Calculated properties

At the LDA level, a neutral indium vacancy (site 3 of 4) in ordered InSe0.5S0.5 (space group #156) (cell size N_atoms = 32) (remark: doubtful) shows a total spin moment ms of the cell of 0.000 μB and a largest on-site spin moment of 0.000 μB.

At the PET-OMat-S (machine-learned potential) level, FePbRu2 (space group #225) shows an E_f of 0.39 eV/atom.

According to PBEsol, an aluminum dopant on a zinc site (site 5 of 5) in HgS3Se3Zn5 (space group #156) (20% Al-doped) has a cell length a of 4.005 Å, a c of 19.30 Å, an average of the 4 shortest interatomic distances from the doping site of 2.438 Å and a relative change in volume per atom of 2.700 %.

At the RPBE level, a 2D sheet of Mo2S6W shows an E_f of -0.79 eV/atom.

At the revPBE+D3(BJ) level, the AuMg3(0001) surface (space group #194) (17.0-Å-thick slab) shows a vacuum work function of 3.18 eV.

At the r²SCAN level, Cs2Pb2Br3Cl3 (space group Fmmm) shows a density of 4.360 g cm⁻³, a mean NN distance of 3.119 Å, a cell length a of 11.32 Å, a unit-cell parameter b of 11.62 Å, a c of 11.89 Å and an average distance between Br and its 2 nearest neighbours of 2.972 Å.

According to r²SCAN, CuRuTi2 (space group #123) has a cell volume per atom of 14.4 Å3/atom.

According to SevenNet-0 (machine-learned potential), PdNi (space group Pmmn) (remark: without LO-TO splitting) has a top zone-centre optical mode of 215 1/cm.

According to PBE, the MoTaW(010) surface (space group #65) (6.8-Å-thick slab) has a mean NN distance of 2.752 Å, a film thickness (nucleus to nucleus) of 4.489 Å and a minimum distance between any two atoms of 2.743 Å.

According to PBEsol, Al substituting for Si in willemite-II Si3N4 (space group I-43d) (1 in 12) has a theoretical max. energy gap near EF of 3.807 eV and a theoretical electronic gap between occupied and empty levels of 0.000 eV. Experiment gives undoped Si3N4 (amorphous) a band gap of 5.0 eV (stoichiometric).

According to PET-OMAD-S (machine-learned potential), N6NbTi5 (space group #12) has an E_f of -1.84 eV/atom.

At the PBE+rVV10L level, neutral antisite germanium on the tellurium sublattice in a sheet of ordered GeS0.5Se0.25Te0.25 (32-atom supercell, referenced to the pure elements) (remark: doubtful: it includes the strain energy of another functional's geometry) shows a defect formation enthalpy ΔHf of 1.63 eV.

According to PBEsol, the O4RuTi(010) surface (space group #65) (9.9-Å-thick slab) has a density of electronic states g(E) within roughly 0.2 eV on either side of the Fermi level of 0.543 states/eV per atom, a near-EF spin polarization of -14.13 % and a largest on-site spin moment of 0.772 μB.

At the LDA level, the MnP-type chromium(III) phosphide(001) surface (11.8-Å-thick slab) (remark: doubtful) shows a vacuum work function of 5.03 eV.

According to LDA, Ag3Cu3Sn2 (space group #6) has a density of electronic states g(E) within roughly 0.4 eV on either side of the Fermi level of 0.260 states/eV per atom.

According to PBEsol, NbRu2Ti (space group #225) has a density of electronic states g(E) within roughly 0.4 eV on either side of the Fermi level of 0.810 states/eV per atom.